Calculated properties

binary-encounter-Bethe (BEB) theory on G0W0 levels//ωB97X-D3(BJ) predicts that gaseous Bi(OH)2 (name: dihydroxobismuth) (remark: not checked against measurements) has a total electron-impact ionization cross section at 8 eV of 0.0169 Å², a total electron-impact ionization cross section at 10 eV of 0.334 Å², a total electron-impact ionization cross section at 12 eV of 0.761 Å², a total electron-impact ionization cross section at 15 eV of 1.92 Å², a total electron-impact ionization cross section at 20 eV of 3.80 Å² and a total electron-impact ionization cross section at 30 eV of 6.36 Å².
harmonic transition-state theory on RPBE//rev-vdW-DF2 gives the reaction (MeCp)* → cyclo[C(CH2)CHCHCHCH]* + H* on Ir(100) a log10 of the forward rate constant in s⁻¹ (200 °C) of 6.3, a log10 of the forward rate constant in s⁻¹ (300 °C) of 7.4, a log10 of the forward rate constant in s⁻¹ (400 °C) of 8.2 and a log10 of the backward rate constant in s⁻¹ (300 °C, per site at unit coverages) of 4.4.
ωB97M-V/SMD//B3LYP-D4 gives the reaction in water in which HF, acting with H3PO4, cleaves the Si–N bond of a Si(CH3)(OH)2-NHSiH3 cluster used to model SiCN (3 additional explicit water molecules, 1 M preassociated etchant, associative pathway) (remark: this method missed its lab check; the change with temperature is unreliable; ωB97M-V's Si-N barriers are far below those from measured etch rates) a Gibbs energy barrier at 80 °C (largest rise from the reactants or any minimum reached first) of 47.4 kJ/mol, a log10 of the Eyring rate per bond in s⁻¹ (80 °C, 1 mol/L of preassociated etchant) of 5.9, a Gibbs energy barrier at 160 °C (largest rise from the reactants or any minimum reached first) of 65.2 kJ/mol and a log10 of the Eyring rate per bond in s⁻¹ (160 °C, 1 mol/L of preassociated etchant) of 5.1.
DFT-r2SCAN gives Cu-on-Si substitution at the coincidence heterointerface of Pnma NiSi(010) and WC-prototype TaN(0001) with Ta termination (substitutional solute on the Si sublattice at 3.2 Å from the interfacial plane, 1.42 nm² per solute, 5:19 supercell matching, rotation 7.4°, in-plane strain in TaN of 3.5% and -3%) (remark: not checked against measurements; an idealized interface, with no sites tried inside the TaN) a segregation energy from a substitutional site in bulk NiSi (negative if bound) of -0.23 eV.
PBEsol on HSE06 geometries predicts that Zr substituting for Hf complexed with C substituting for O in monoclinic hafnium dioxide (charge +3, spin 1/2, on the O site with 3 Hf at a mean 2.08 Å, about C1 symmetry, nucleus: Hf with 6 O at 2.03 to 2.28 Å and 1 C at 2.45 Å, 2.45 Å from the atom with the most spin) has a net spin on the atom (in its Voronoi cell) of 0.055 electrons.
HISS predicts that an As dangling bond (backed by one As, one Ga and one In) near the interface of Al2O3 on As-terminated In0.5Ga0.5As(001) (1.4 Å into the In0.5Ga0.5As from interface 2, the lower As-terminated (001) face of In0.5Ga0.5As against Al2O3, total charge 0, reaction: among the atoms of As• + H2S, a step that forms As-S) (remark: one path at one site in one model; the start was held apart, and is no minimum; not checked against measurements) has a reaction energy (final less initial state) of -0.28 eV.
PW6B95-D3(BJ)//ωB97X-D3(BJ) gives the reactant complex of the gas-phase oxidative addition Ir(MeCp) + H2S → IrH(MeCp)(SH) (triplet) (remark: not checked against measurements; strong spin-orbit coupling is left out) an enthalpy at 298 K relative to the separated reactants of -160.4 kJ/mol.
DFT-PBEsol gives the band of the antisymmetric Si-C stretch of CH3 bonded to Si (mixed with the rock of CH3 bonded to Si; skeletal bend at Si bonded to two C and two N; the higher in wavenumber of 2 such; one mode per cell) at the reacting site after the step N-H* + SiMe2(NMe2)2 → N-SiMe2(NMe2)* + HNMe2 on β-Si3N4(0001) surface terminated with 6.0 NH2 and 6.0 NH per nm² (in-plane cell area of 1.5 nm²) (remark: such values missed their lab check in r2SCAN+rVV10; the product may have lower forms) a harmonic wavenumber of 761 cm-1.
LAK with a full core hole on r2SCAN geometries predicts that an O atom (neighbours Ga at 1.89 Å (which has 4 O), Ga at 1.90 Å (4 O), Ga at 2.02 Å (4 O); 1.98 Å from the defect) at an O vacancy (charge 0; the missing O was bonded to 3 Ga; nearest metals Ga at 1.5 Å, Ga at 1.7 Å, Ga at 1.9 Å, Ga at 3.6 Å and Ga at 3.6 Å) in amorphous In-Ga-O with In:Ga = 1:5 (remark: such values missed their lab check; a learned potential made the glass) has a shift of the onset of the O K-edge absorption (relative to the same atom without the defect) of -0.13 eV and a shift of the centroid of the O K-edge absorption (relative to the same atom without the defect) of 0.19 eV.
RPBE predicts that Mg substituting for Ti at the (131) twin boundary in C54 TiSi2 (one solute atom per 0.73 nm², with a the shortest axis and c the longest) (remark: not checked against measurements) has a segregation energy from a substitutional site in bulk TiSi2 (negative if bound) (most stable site) of -0.48 eV.
HSE06-D3(BJ)//r2SCAN+rVV10 gives a neutral C atom on Si's site in clean Si(001)-2×1, strained by +3.0% in its plane (in-plane supercell area of 2.51 nm²) (remark: r2SCAN+rVV10 missed its lab check; a bare dimer is flat rather than buckled in some state; its electronic state is in doubt; on this stretched face a flat dimer may be lower) a segregation energy from the ninth atomic layer to the sixth atomic layer (negative if favourable) of -0.05 eV.
transition-state theory on RPBE predicts that an isolated Pt adatom on Al(111) under 1.5% biaxial tensile strain (remark: not checked against measurements; the adatom is metastable, as it's lower once it enters or rearranges the surface; the prefactor is assumed, and may be tenfold off) has a rate per path of hopping in the easiest direction (25 °C) of 2.2e+11 s⁻¹.
DFT-HSE06 gives Ag substituting for In in zinc-blende indium monophosphide (total magnetization (μB): 2 for q = 0, 1 for q = -1) a mass-weighted displacement ΔQ between the charge states (0/-1) of 2.28 amu^½ Å and a largest displacement of an atom between the charge states (0/-1) of 0.07 Å.
HSE06 on r2SCAN geometries predicts that Co_Si at the 30° Shockley partial in Si (elemental silicon) [Fd-3m] (Burgers vector 1/6⟨112⟩, line along ⟨110⟩, glide plane (111), core structure: glide set, with its core atoms paired along the line, one defect per 15.4 Å of line) (remark: the same calculation in r2SCAN missed its lab check; for the charge and state that HSE06 prefers) has a binding energy to the dislocation (positive if they attract, Fermi level 0.16 eV above the valence band) of 0.62 eV and a binding energy to the dislocation (positive if they attract, Fermi level 1.11 eV above the valence band) of 0.75 eV.
ωB97M-V/SMD//B3LYP-D4 gives the combined attack of HF and H3O⁺ on a Ge(SiH3)3-OH cluster representing SiGe with Ge–O bond rupture in aqueous medium (3 additional explicit water molecules, 1 M preassociated etchant, associative pathway) (remark: this method missed its lab check; in ωB97M-V/SMD it lies below a neighboring minimum, so is no barrier from that side) a Gibbs energy of the second transition state relative to the separated reactants (H transfer, 25 °C) of 4.1 kJ/mol.
r2SCAN+rVV10//rev-vdW-DF2 predicts that the reaction chd* → cyclo[CH2CHCHCHCHCH]* + H* on Rh(111) precovered with 7.9 CO per nm² (1.01 nm² cell, chd: 1,3-cyclohexadiene) (remark: not checked against measurements; the slab's lower magnetic state isn't used) has a reaction energy (each species adsorbed separately) of -0.36 eV.
HSE06 (relaxed in HSE06) + transition-state theory with r2SCAN prefactors predicts that H interstitial in an amorphous In-Ga mixed oxide (In:Ga = 2:1 by moles of metal) (180-atom supercell, sample 3) (remark: a learned potential made the glass; the activation energy is too high, to judge by measurements) has a log10 of the defect's diffusivity in cm²/s (charge +1, at 100 °C) of -18.6, a log10 of the defect's diffusivity in cm²/s (charge +1, at 200 °C) of -14.9, a log10 of the defect's diffusivity in cm²/s (charge +1, at 300 °C) of -12.5 and a log10 of the defect's diffusivity in cm²/s (charge +1, at 400 °C) of -10.9.
B3LYP-D4/C-PCM with 12 explicit outer waters predicts that [Cu(C10H8N2)(H2O)2]+ (solvent: water) (tetrahedral, singlet, ligand bound by 2 ring N; ligand, in any protonation state: 2,2′-bipyridine) has a mean bond length from Cu to the ligand's ring N of 2.077 Å, a mean bond length from Cu to water of 2.132 Å, a number of hydrogen bonds donated to the outer waters of 3 and a number of hydrogen bonds accepted from the outer waters of 2.
LAK with a full core hole on r2SCAN geometries predicts that an O atom (neighbours Ga at 1.79 Å (which has 4 O), Ga at 1.84 Å (5 O), Ga at 2.08 Å (6 O)) in amorphous In-Ga-Zn-O (In:Ga:Zn = 1:4:1) (defect-free, melt-quenched sample 1, broadened by 1 eV, energy scale aligned to the experimental peak of ZnO) (remark: not checked against measurements; a learned potential made the glass) has a peak cross-section of the O K-edge absorption (1st of 3 peaks) of 0.98 Mb, a peak cross-section of the O K-edge absorption (2nd of 3 peaks) of 1.00 Mb and a peak cross-section of the O K-edge absorption (3rd of 3 peaks) of 0.52 Mb.
DFT (LDA) gives In2S3 bilayer of the α-In2Se3 type, fourfold faces on the outside, going from AbBcA BaCcB to AbBcA CbAaC stacking by sliding (with -4% biaxial strain applied, stacking notation starts at the bottom, capitals mark anions) (remark: not checked against measurements; a layer's own planes slip at some shifts, so it may keep its form only by symmetry; the LDA lacks long-range dispersion) an interlayer binding energy of 9.46 meV/Å².
RPBE//r2SCAN+rVV10 predicts that the etch step *Al + *OH + HF(g) + NH3(g) → *Al-F + H2O(g) + NH3(g) (HF turning OH into H2O, with NH3 as the proton's relay) on hydroxylated alpha-phase Al2O3(1-102) carrying 4.1 on-top OH and 4.1 bridging OH per nm² (simulation cell of 1.22 nm²) (remark: not checked against measurements; a barrierless path may exist; a higher saddle may lie on the way; the saddle covers only a later part of the step) has an activation barrier (from the start of the path) of 0.35 eV and a transition-state energy (relative to the separated reactants) of -1.42 eV.
binary-encounter-Bethe (BEB) theory on G0W0 levels//ωB97X-D3(BJ) gives gaseous NbH (name: niobium monohydride) (remark: not checked against measurements) a total electron-impact ionization cross section at 8 eV of 0.301 Å², a total electron-impact ionization cross section at 10 eV of 1.39 Å², a total electron-impact ionization cross section at 12 eV of 2.68 Å², a total electron-impact ionization cross section at 15 eV of 4.23 Å², a total electron-impact ionization cross section at 20 eV of 5.93 Å² and a total electron-impact ionization cross section at 30 eV of 7.48 Å².
LAK on r2SCAN geometries gives a Ga atom (bonded to 4 O at 1.81 to 1.88 Å) in amorphous In-Ga-Zn oxide (In:Ga:Zn = 1:1:2) (defect-free, quenched sample 8) (remark: such values missed their lab check; a learned potential made the glass) a quadrupole coupling C_Q of ⁷¹Ga of -12.2 MHz.
DFT-HSE06 gives Ag on Si's site in zinc-blende SiGe [F-43m] (an ordered alloy, charge 0, spin 1/2, about Cs symmetry, nucleus: Ge with 3 Si at 2.36 to 2.38 Å and 1 Ag at 2.47 Å, 4.09 Å from the atom with the most spin) (remark: not the lowest state that a search found; not HSE06's ground state; may be spin-contaminated; sensitive to the k-mesh; rough, as it's sensitive to the k-mesh; the isotropic part lacks core polarization) an isotropic ⁷³Ge hyperfine coupling a of -36.7 MHz and an axial ⁷³Ge hyperfine coupling b (A∥ = a + 2b) of -8.12 MHz.